{"compound": "wurtzite AlN", "system": "Si atom occupying an Al lattice site (SiAl), charge 0, spin 1/2, about Cs symmetry, nucleus: Al with 4 N at 1.88 to 1.90 Å, 3.15 Å from the atom with the most spin", "method": "HSE06", "remark": "this charge is never the stable one; the isotropic part lacks core polarization", "smallest-magnitude principal component of A(²⁷Al) [MHz]": 67.1, "principal ²⁷Al hyperfine coupling of second-largest magnitude [MHz]": 67.3, "largest-magnitude principal value of the ²⁷Al hyperfine tensor [MHz]": 74.8}
{"compound": "sapphire (Al2O3)", "system": "H in an interstitial position (H_i), charge 0, spin 1/2, about S6 symmetry, nucleus: Al with 6 O at 1.85 to 1.98 Å, 2.77 Å from the atom with the most spin, mean of 6 alike", "method": "HSE06", "remark": "this charge is never the stable one; the isotropic part lacks core polarization", "smallest-magnitude principal component of A(²⁷Al) [MHz]": -1.14, "principal ²⁷Al hyperfine coupling of second-largest magnitude [MHz]": -3.09, "largest-magnitude principal value of the ²⁷Al hyperfine tensor [MHz]": -3.34}